First-principles data

Calculations on Al3 Mn1 Ni4 (space group R-3m, rhombohedral) with r²SCAN yield a shear modulus of 59 GPa and a Young's modulus of 159 GPa. With r²SCAN, we obtain for Hf3 N1 Zr6(221) surface (space group Cmc21, orthorhombic) a surface energy of 1.98 J/m2. Calculations on As1 In3 O7 (space group P21/m, monoclinic) with r²SCAN yield a computed band gap of 1.67 eV. Calculations on interstitial N in In1 N1 Zr2 (space group P63/mmc, hexagonal) with r²SCAN yield a binding energy of one added N atom of 0.54 eV, a volume that one added N atom takes up of 11.8 Å³ and a change of the cell's net moment with one N atom added of 0.00 μB. With HSE06 (on a learned potential's structures, which DFT didn't relax again where its forces were small, with any size correction from that potential's own relaxations, and in HSE06's lattice), we obtain for Ba4 Nb2 O9 (space group P321, trigonal) (ion: Cu, by: interstitial, directions: 1) a migration barrier for interstitial Cu along the easiest path, by HSE06 of 1.466 eV. Calculations on Bi1 Gd2 O2 (space group I4/mmm, tetragonal) (species: O2) with r²SCAN yield a mean energy to give off all its O2 of 11.90 eV per molecule and a mass that it can give off as O2 of 5.8 %. With a search for surface states (r²SCAN), we obtain for As4 Ge1 Sn1 Zn2 (space group I-4, tetragonal) (remark: may differ on a face or cut of like energy) a computed reach of empty surface states into the gap of 0.00 eV, a computed reach of filled surface states into the gap of 0.00 eV and a computed part of the gap that surface states fill of 0.00 eV. Calculations on Ag8 Cd4 Ge3 Pd1 Se4 Te12 (space group Cm, monoclinic) with r²SCAN+rVV10 yield a density of 6.06 g/cm³, an energy above competing phases of 86 meV/atom, a cohesive energy of 2.91 eV/atom and a states at Fermi level of 0.21 per eV per atom. Calculations on Ge1 Nb1 (space group Fm-3m, cubic) (non-spin-polarized) with r²SCAN yield a density of 7.63 g/cm³, a cohesive energy of 5.31 eV/atom and a states at Fermi level of 0.682 per eV per atom. Calculations on C2 Hf3 O1(10-2) surface (space group C2/m, monoclinic) with r²SCAN+rVV10 yield a surface energy of 2.17 J/m2. With GGA-PBEsol, we obtain for Pt1 Si1 Zr1(210) surface (space group Pnma, orthorhombic) a work function of 4.39 eV. With HSE, we obtain for As1 In1 Te1 Zn1 (space group R3m, rhombohedral) (elements: In and Zn) an energy of the cheapest swap of In and Zn of 0.36 eV. With r²SCAN, we obtain for N5 Ti1 Zr4(001) surface (space group I4/m, tetragonal) a work function of 2.22 eV. Calculations on the (012) surface of CsSb (space group P212121) with r²SCAN+rVV10 yield a surface energy of 0.25 J/m2. Calculations on C7 Zr8 (space group Fm-3m, cubic) with r²SCAN yield a formation energy of -0.96 eV/atom. Calculations on Cu1 Ge3 V12 (space group Pmmm, orthorhombic) with GGA-PBEsol yield a shear modulus of 67 GPa and a Young's modulus of 181 GPa. With r²SCAN+rVV10, we obtain for B2 Co3 Hf1 (space group P6/mmm, hexagonal) an elongation of the equilibrium shape of 1.04, a flatness of the equilibrium shape of 1, a share of the equilibrium shape on its main form of face of 24 %, a mean surface energy of the equilibrium shape of 3.37 J/m², a formation energy of a 5 nm particle of -0.247 eV per atom and a sphericity of the equilibrium shape of 0.98. With r²SCAN+rVV10, we obtain for As1 Pt1 Y1(0001) surface (space group P63/mmc, hexagonal) a surface energy of 1.66 J/m2. With r²SCAN+rVV10, we obtain for Ca1 O4 Te1 (space group Pbcn, orthorhombic) a density of 4.70 g/cm³, an energy above competing phases of -37 meV/atom and a cohesive energy of 4.70 eV/atom. Calculations on Pd1 Si1 Sr1(100) surface (space group P213, cubic) with r²SCAN yield a work function of 3.22 eV. With an optimally tuned hybrid (PBE-based, with a spin-orbit correction), we obtain for Al1 Cd1 Sb1 Te1 (space group R3m, rhombohedral) a computed excess of the least direct gap over the band gap, by the optimally tuned hybrid of 0.00 eV. Calculations on F5 Rb1 Sb1(10-1) surface (space group P1, triclinic) with r²SCAN+rVV10 yield a surface energy of 0.23 J/m2. Calculations on He at an interstitial site in As2 Hf1 (space group Pnma, orthorhombic) with r²SCAN yield a change of the cell's net moment with one He atom added of 0.00 μB. With r²SCAN, we obtain for Hf3 N4 (space group Pnma, orthorhombic) a formation energy of -1.80 eV/atom.